Relaxed structures from a DFT study of ZrAl3 (I4/mmm); D023 structure, in tension along [110]

They can include metastable forms, forms that only their symmetry keeps from distorting, and reference structures, such as a clean host or a free molecule. Many lattices were held, and may come from another functional.

The crystal (ZrAl3), relaxed in r2SCAN with its tensile strain held at 1% and its other strains free:
{"group": "Fmmm", "cell": {"a": 5.649, "b": 5.712, "c": 17.176}, "sites": [["Al", "8e", 0.25, 0.25, 0], ["Al", "8f", 0.25, 0.25, 0.25], ["Al", "8i", 0, 0, 0.1257], ["Zr", "8i", 0, 0, 0.3814]]}

The crystal (ZrAl3), relaxed in r2SCAN with its tensile strain held at 2.5% and its other strains free:
{"group": "Fmmm", "cell": {"a": 5.641, "b": 5.797, "c": 17.13}, "sites": [["Al", "8e", 0.25, 0.25, 0], ["Al", "8f", 0.25, 0.25, 0.25], ["Al", "8i", 0, 0, 0.3742], ["Zr", "8i", 0, 0, 0.1184]]}

The crystal (ZrAl3), relaxed in r2SCAN with its tensile strain held at 5% and its other strains free:
{"group": "Fmmm", "cell": {"a": 5.627, "b": 5.938, "c": 17.052}, "sites": [["Al", "8e", 0.25, 0.25, 0], ["Al", "8f", 0.25, 0.25, 0.25], ["Al", "8i", 0, 0, 0.1259], ["Zr", "8i", 0, 0, 0.3819]]}

The crystal (ZrAl3), relaxed in r2SCAN with its tensile strain held at 7.5% and its other strains free:
{"group": "Fmmm", "cell": {"a": 5.615, "b": 6.08, "c": 16.953}, "sites": [["Al", "8e", 0.25, 0.25, 0], ["Al", "8f", 0.25, 0.25, 0.25], ["Al", "8i", 0, 0, 0.1262], ["Zr", "8i", 0, 0, 0.3821]]}

The crystal (ZrAl3), relaxed in r2SCAN with its tensile strain held at 10% and its other strains free:
{"group": "Fmmm", "cell": {"a": 5.604, "b": 6.221, "c": 16.844}, "sites": [["Al", "8e", 0.25, 0.25, 0], ["Al", "8f", 0.25, 0.25, 0.25], ["Al", "8i", 0, 0, 0.1267], ["Zr", "8i", 0, 0, 0.3825]]}

The crystal (ZrAl3), relaxed in r2SCAN with its tensile strain held at 12.5% and its other strains free:
{"group": "Fmmm", "cell": {"a": 5.587, "b": 6.362, "c": 16.728}, "sites": [["Al", "8e", 0.25, 0.25, 0], ["Al", "8f", 0.25, 0.25, 0.25], ["Al", "8i", 0, 0, 0.1274], ["Zr", "8i", 0, 0, 0.3829]]}

The crystal (ZrAl3), relaxed in r2SCAN with its tensile strain held at 15% and its other strains free:
{"group": "Fmmm", "cell": {"a": 5.584, "b": 6.504, "c": 16.596}, "sites": [["Al", "8e", 0.25, 0.25, 0], ["Al", "8f", 0.25, 0.25, 0.25], ["Al", "8i", 0, 0, 0.372], ["Zr", "8i", 0, 0, 0.1169]]}

The crystal (ZrAl3), relaxed in r2SCAN with its tensile strain held at 20% and its other strains free:
{"group": "Fmmm", "cell": {"a": 5.57, "b": 6.787, "c": 16.244}, "sites": [["Al", "8e", 0.25, 0.25, 0], ["Al", "8f", 0.25, 0.25, 0.25], ["Al", "8i", 0, 0, 0.129], ["Zr", "8i", 0, 0, 0.3832]]}

The crystal (ZrAl3), relaxed in r2SCAN with its tensile strain held at 17.5% and its other strains free:
{"group": "Fmmm", "cell": {"a": 5.573, "b": 6.645, "c": 16.449}, "sites": [["Al", "8e", 0.25, 0.25, 0], ["Al", "8f", 0.25, 0.25, 0.25], ["Al", "8i", 0, 0, 0.3717], ["Zr", "8i", 0, 0, 0.1168]]}

The crystal (ZrAl3), relaxed in PBEsol with its tensile strain held at 1% and its other strains free:
{"group": "Fmmm", "cell": {"a": 5.633, "b": 5.696, "c": 17.145}, "sites": [["Al", "8e", 0.25, 0.25, 0], ["Al", "8f", 0.25, 0.25, 0.25], ["Al", "8i", 0, 0, 0.1254], ["Zr", "8i", 0, 0, 0.3814]]}

The crystal (ZrAl3), relaxed in PBEsol with its tensile strain held at 2.5% and its other strains free:
{"group": "Fmmm", "cell": {"a": 5.625, "b": 5.781, "c": 17.096}, "sites": [["Al", "8e", 0.25, 0.25, 0], ["Al", "8f", 0.25, 0.25, 0.25], ["Al", "8i", 0, 0, 0.1254], ["Zr", "8i", 0, 0, 0.3816]]}

The crystal (ZrAl3), relaxed in PBEsol with its tensile strain held at 5% and its other strains free:
{"group": "Fmmm", "cell": {"a": 5.611, "b": 5.922, "c": 17.014}, "sites": [["Al", "8e", 0.25, 0.25, 0], ["Al", "8f", 0.25, 0.25, 0.25], ["Al", "8i", 0, 0, 0.1256], ["Zr", "8i", 0, 0, 0.3819]]}

The crystal (ZrAl3), relaxed in PBEsol with its tensile strain held at 7.5% and its other strains free:
{"group": "Fmmm", "cell": {"a": 5.599, "b": 6.063, "c": 16.911}, "sites": [["Al", "8e", 0.25, 0.25, 0], ["Al", "8f", 0.25, 0.25, 0.25], ["Al", "8i", 0, 0, 0.1258], ["Zr", "8i", 0, 0, 0.3822]]}

The crystal (ZrAl3), relaxed in PBEsol with its tensile strain held at 10% and its other strains free:
{"group": "Fmmm", "cell": {"a": 5.588, "b": 6.204, "c": 16.803}, "sites": [["Al", "8e", 0.25, 0.25, 0], ["Al", "8f", 0.25, 0.25, 0.25], ["Al", "8i", 0, 0, 0.1261], ["Zr", "8i", 0, 0, 0.3825]]}

The crystal (ZrAl3), relaxed in PBEsol with its tensile strain held at 12.5% and its other strains free:
{"group": "Fmmm", "cell": {"a": 5.572, "b": 6.345, "c": 16.679}, "sites": [["Al", "8e", 0.25, 0.25, 0], ["Al", "8f", 0.25, 0.25, 0.25], ["Al", "8i", 0, 0, 0.3734], ["Zr", "8i", 0, 0, 0.1171]]}

The crystal (ZrAl3), relaxed in PBEsol with its tensile strain held at 15% and its other strains free:
{"group": "Fmmm", "cell": {"a": 5.568, "b": 6.486, "c": 16.538}, "sites": [["Al", "8e", 0.25, 0.25, 0], ["Al", "8f", 0.25, 0.25, 0.25], ["Al", "8i", 0, 0, 0.3729], ["Zr", "8i", 0, 0, 0.1168]]}

The crystal (ZrAl3), relaxed in PBEsol with its tensile strain held at 20% and its other strains free:
{"group": "Fmmm", "cell": {"a": 5.557, "b": 6.768, "c": 16.165}, "sites": [["Al", "8e", 0.25, 0.25, 0], ["Al", "8f", 0.25, 0.25, 0.25], ["Al", "8i", 0, 0, 0.3721], ["Zr", "8i", 0, 0, 0.1167]]}

The crystal (ZrAl3), relaxed in PBEsol with its tensile strain held at 17.5% and its other strains free:
{"group": "Fmmm", "cell": {"a": 5.559, "b": 6.627, "c": 16.379}, "sites": [["Al", "8e", 0.25, 0.25, 0], ["Al", "8f", 0.25, 0.25, 0.25], ["Al", "8i", 0, 0, 0.3727], ["Zr", "8i", 0, 0, 0.1167]]}

The crystal (ZrAl3), relaxed in RPBE with its tensile strain held at 1% and its other strains free:
{"group": "Fmmm", "cell": {"a": 5.709, "b": 5.773, "c": 17.392}, "sites": [["Al", "8e", 0.25, 0.25, 0], ["Al", "8f", 0.25, 0.25, 0.25], ["Al", "8i", 0, 0, 0.1252], ["Zr", "8i", 0, 0, 0.3814]]}

The crystal (ZrAl3), relaxed in RPBE with its tensile strain held at 2.5% and its other strains free:
{"group": "Fmmm", "cell": {"a": 5.699, "b": 5.858, "c": 17.34}, "sites": [["Al", "8e", 0.25, 0.25, 0], ["Al", "8f", 0.25, 0.25, 0.25], ["Al", "8i", 0, 0, 0.3748], ["Zr", "8i", 0, 0, 0.1185]]}

The crystal (ZrAl3), relaxed in RPBE with its tensile strain held at 5% and its other strains free:
{"group": "Fmmm", "cell": {"a": 5.686, "b": 6.001, "c": 17.25}, "sites": [["Al", "8e", 0.25, 0.25, 0], ["Al", "8f", 0.25, 0.25, 0.25], ["Al", "8i", 0, 0, 0.3746], ["Zr", "8i", 0, 0, 0.1182]]}

The crystal (ZrAl3), relaxed in RPBE with its tensile strain held at 7.5% and its other strains free:
{"group": "Fmmm", "cell": {"a": 5.672, "b": 6.144, "c": 17.161}, "sites": [["Al", "8e", 0.25, 0.25, 0], ["Al", "8f", 0.25, 0.25, 0.25], ["Al", "8i", 0, 0, 0.3743], ["Zr", "8i", 0, 0, 0.1179]]}

The crystal (ZrAl3), relaxed in RPBE with its tensile strain held at 10% and its other strains free:
{"group": "Fmmm", "cell": {"a": 5.659, "b": 6.287, "c": 17.061}, "sites": [["Al", "8e", 0.25, 0.25, 0], ["Al", "8f", 0.25, 0.25, 0.25], ["Al", "8i", 0, 0, 0.374], ["Zr", "8i", 0, 0, 0.1174]]}

The crystal (ZrAl3), relaxed in RPBE with its tensile strain held at 12.5% and its other strains free:
{"group": "Fmmm", "cell": {"a": 5.641, "b": 6.43, "c": 16.941}, "sites": [["Al", "8e", 0.25, 0.25, 0], ["Al", "8f", 0.25, 0.25, 0.25], ["Al", "8i", 0, 0, 0.3736], ["Zr", "8i", 0, 0, 0.117]]}

The crystal (ZrAl3), relaxed in RPBE with its tensile strain held at 15% and its other strains free:
{"group": "Fmmm", "cell": {"a": 5.636, "b": 6.573, "c": 16.804}, "sites": [["Al", "8e", 0.25, 0.25, 0], ["Al", "8f", 0.25, 0.25, 0.25], ["Al", "8i", 0, 0, 0.3731], ["Zr", "8i", 0, 0, 0.1167]]}

The crystal (ZrAl3), relaxed in RPBE with its tensile strain held at 20% and its other strains free:
{"group": "Fmmm", "cell": {"a": 5.623, "b": 6.859, "c": 16.455}, "sites": [["Al", "8e", 0.25, 0.25, 0], ["Al", "8f", 0.25, 0.25, 0.25], ["Al", "8i", 0, 0, 0.1277], ["Zr", "8i", 0, 0, 0.3836]]}

The crystal (ZrAl3), relaxed in RPBE with its tensile strain held at 17.5% and its other strains free:
{"group": "Fmmm", "cell": {"a": 5.628, "b": 6.716, "c": 16.652}, "sites": [["Al", "8e", 0.25, 0.25, 0], ["Al", "8f", 0.25, 0.25, 0.25], ["Al", "8i", 0, 0, 0.1272], ["Zr", "8i", 0, 0, 0.3834]]}
